First-principles data

DD-PBE0 on r2SCAN geometries gives an interstitial Sn atom in amorphous hydrogenated silicon carbonitride, a-SiCN:H, containing 39 at.% H (charge 0, mean over cells) (remark: not checked against measurements; the glass is a bond-switching model; a lower path may be missing; an electronic state is unsure) an activation barrier for moving 10 Å from the ground-state site of 2.85 eV.
HSE06 on r2SCAN geometries gives an extra Li atom in porous OSG (SiCOH) with CH3:Si = 2:3 (charge +1, mean over cells) (remark: not checked against measurements; the glass is a bond-switching model) an activation barrier for moving 10 Å from the ground-state site of 0.68 eV.
r2SCAN+rVV10 on r2SCAN geometries predicts that a single interstitial Cu atom in a-La₂Hf₂O₇ (charge +1, mean over cells) (remark: not checked against measurements; a learned potential made the glass) has an activation barrier for moving 10 Å from the ground-state site of 1.73 eV.
r2SCAN+rVV10 on r2SCAN geometries predicts that a single Li impurity atom in glassy SiO₂ with 1 OH group to 6 Si (charge +1, mean over cells) (remark: not checked against measurements; the glass is a bond-switching model) has an activation barrier for moving 10 Å from the ground-state site of 0.79 eV.